First-principles data

Within r²SCAN, P on the Se site (P$_{Se}$) in SrLaAsSe in R3m (1 out of 7) is found to have a lattice parameter along the a axis of 4.417 Å, a cell parameter along the c axis of 21.65 Å, a mean distance between the dopant and its 6 nearest neighbours of 3.101 Å and a relative variation of the volume per atom of -0.404 %.

Within r2SCAN+SOC, the (100) facet of HfNb$_{4}$N$_{5}$ in I4/m (7.0 Å slab) is found to have an E$_{surf}$ of 1.96 J m-2.

A neutral Se vacancy defect (Vac$_{Se}$) (site 1 of 2) in Sn$_{5}$Se$_{4}$ in P2$_{1}$/c (calculated in a cell of 36 atoms) was studied in PBEsol, where its average outward breathing displacement of the defect's nearest neighbours equals -0.168 Å and its largest atomic shift in the host crystal equals 1.341 Å.

Within PBEsol, Sb on the Zn site (Sb$_{Zn}$) in ZnSiO$_{3}$ in Pnc2 (1 out of 8) is found to have a lattice parameter along the a axis of 5.072 Å, a cell length b of 7.264 Å, a cell parameter along the c axis of 4.939 Å, a mean distance between the dopant and its 6 nearest neighbours of 2.301 Å and a relative variation of the volume per atom of 4.800 %.

Within r²SCAN, a neutral Pd interstitial in PtPd3Te8 in C2/m (36-atom cell) is found to have an electronic density of states near the Fermi level (within about 0.4 eV) of 0.446 states/eV per atom.

The (101) facet of Hf$_{5}$Fe$_{4}$Pd in P4/mmm (12.1 Å slab) was studied in PET-OMat-S (machine-learned potential), where its E$_{surf}$ equals 2.26 J m-2.

Within SCAN+rVV10, TiTaNi$_{2}$Si$_{4}$ in Pmm2 is found to have an E$_{f}$ of -0.38 eV atom⁻¹.

RbClF in I4/mmm was studied in vdW-DF-cx, where its volume equals 24.6 Å³ per atom.

Neutral interstitial O (O$_{i}$) in FrHO in Cmc2$_{1}$ (36-atom supercell, elemental reference states) was studied in r²SCAN (remark: doubtful: it includes the strain energy of another functional's geometry), where its ΔE$_{f}$ equals 2.38 eV.

Within rVV10, a neutral Zr-on-Pt antisite (Zr$_{Pt}$) (next to 3 Se and 3 Te) in ZrPt$_{2}$Se$_{4}$Te$_{2}$ in P3m1 (36-atom supercell, elemental reference states) is found to have a ΔE$_{f}$ of -1.31 eV.

Ni$_{3}$AuSb$_{8}$ in R$\bar{3}$ was studied in HSE06 (remark: doubtful: it includes the strain energy of another functional's geometry), where its E$_{f}$ equals -0.19 eV atom⁻¹.

The (11-20) surface of Mg2Pd3Sn2 in R3m (11.2 Å film) was studied in PBEsol, where its E$_{vac}$ − E$_{F}$ equals 4.32 eV.

The (001) surface of Ca6Zn5Sn in Immm (7.7 Å film) was studied in r²SCAN, where its electronic density of states near the Fermi level (within about 0.2 eV) equals 0.747 states/eV per atom.

The (100) facet of Rb$_{4}$GaI$_{5}$ in I4 (11.2 Å slab) was studied in LDA, where its E$_{vac}$ − E$_{CBM}$ equals 1.66 eV.

An isolated sheet of CoFCl in P2$_{1}$/m (1-layer-thick film) was studied in mTASK, where its reciprocal of the direction-averaged inverse hole effective mass equals 6.142 mₑ and its largest local magnetic moment (spin contribution) equals 2.801 μB.

Au substituting for Ni in L12 PtNi3 in Pm-3m (1 in 24) was studied in HSE06 (remark: doubtful: the cell isn't fully relaxed), where its electronic density of states near the Fermi level (within about 0.4 eV) equals 0.380 states/eV per atom, its spin polarization ratio near the Fermi energy equals -56.02 %, its total spin moment per cell equals 25.4 μB and its largest local magnetic moment (spin contribution) equals 1.259 μB.